Compound  Symmetry  Functional  Remark  Energy of mixing from BaCuCrTe3 and BaCuCrS3 in the P21/m structure [meV/atom]
Cr2Cu2Ba2Te5S  Pm  DFT (PBEsol)  doubtful: the cell and its end members may not have kept one structure  19.60